vysotskite (PdS) by r²SCAN → bulk modulus B0 124 GPa
CrGe [Pnma], no spin by r²SCAN → bulk modulus B0 171 GPa
GdBiS₃ [R3c, No. 161] by r2SCAN+rVV10 → bulk modulus B0 67 GPa
ThRh₃B [Pm3̄m, No. 221] by r²SCAN → bulk modulus B0 206 GPa
Ba(OH)₂·H₂O [Pmc2₁, No. 26] by r2SCAN+rVV10 → bulk modulus B0 43 GPa
CaZn₂P₂ [P3̄m1, No. 164] by r²SCAN → bulk modulus B0 74 GPa
RbPd₂As₂ [I4/mmm, No. 139] by r²SCAN → bulk modulus B0 32 GPa
Pr₂Fe₃Co₆Si₉ [Cmmm, No. 65] by r²SCAN → bulk modulus B0 169 GPa
LuOsB₂ [Pnma, No. 62] by r²SCAN → bulk modulus B0 230 GPa
Lu₂HfO₅ [Cc, No. 9] by r²SCAN → bulk modulus B0 168 GPa
V2NiB2H [P4/mbm] by r²SCAN → bulk modulus B0 274 GPa
LiEuCdIn [F-43m] by r²SCAN → bulk modulus B0 42 GPa
VMo₂N₂ [I4/mmm, No. 139] by GGA-PBE → bulk modulus B0 301 GPa
YbLuMgSi₂ [Cmmm, No. 65] by r²SCAN → bulk modulus B0 74 GPa
Ti3Ge [Pm-3m] by r²SCAN → bulk modulus B0 132 GPa
ThOsIrSi₂ [P4/nmm, No. 129] by r²SCAN → bulk modulus B0 205 GPa
1T-LiTiS₂ [P3̄m1, No. 164] by GGA-PBE → bulk modulus B0 67 GPa
HfTiNbB6 [P-6m2] by r²SCAN → bulk modulus B0 270 GPa
Sc4Ru7Ge2As4 [Fmm2] by r²SCAN → bulk modulus B0 183 GPa
BaLaCuTe₃ [Cmcm, No. 63] by r2SCAN+rVV10 → bulk modulus B0 38 GPa
BaMg2IrH8 [P-3m1] by r²SCAN → bulk modulus B0 49 GPa
SrYPb [I4/mmm, No. 139], spin-paired calculation by r²SCAN → bulk modulus B0 36 GPa
SrGdRu₄P₄ [P4/mmm, No. 123] by r²SCAN → bulk modulus B0 111 GPa
GaPO4 [C2221] by GGA-PBE → bulk modulus B0 19 GPa